{"formula": "GeSbCl", "sg": "P3m1", "case": "in the unit cell of SnSbCl", "xc": "DFT (PBE)", "electronic density of states near the Fermi level (within about 0.2 eV) [states/eV per atom]": 0.313, "Fermi velocity averaged over the Fermi surface [10⁵ m/s]": 3.651}
{"formula": "WMo", "sg": "Cmme", "case": "at 3 GPa", "xc": "EAM (force field)", "remark": "without LO-TO splitting", "highest phonon wavenumber at q = 0 (without LO–TO splitting) [cm^-1]": 275}
{"formula": "B₂NP", "sg": "Cmm2", "xc": "DFT (r2SCAN)", "direction-averaged hole mass m_h (harmonic mean) [m_e]": 0.499}
{"formula": "inverse spinel MgGa₂O₄", "sg": "Imma", "xc": "vdW-DF", "volume per atom [Å3/atom]": 11.0}
{"formula": "ZrC", "sg": "P63mc", "xc": "DFT (PBEsol)", "remark": "doubtful", "electronic density of states near the Fermi level (within about 0.2 eV) [states/eV per atom]": 0.058}
{"formula": "LiMgPtSn", "sg": "F4̄3m", "xc": "DFT (PBEsol)", "remark": "doubtful", "Fermi velocity averaged over the Fermi surface [10⁵ m/s]": 9.787}
{"formula": "SbNbO4", "sg": "Cmmm", "xc": "DFT (LDA)", "cell parameter a [Å]": 6.966, "b lattice parameter [Å]": 7.068, "cell length c [Å]": 3.164, "calculated density [g/cm³]": 5.941, "average distance from each atom to its closest neighbor [Å]": 2.014, "lab value": "SbNbO4 (stibiocolumbite, Pna21): density = 5.68 g/cm³ (calculated from unit cell, X-ray)"}
{"formula": "PtSnS4", "case": "sheet", "xc": "DFT (PBEsol)", "ionization potential [eV]": 6.13}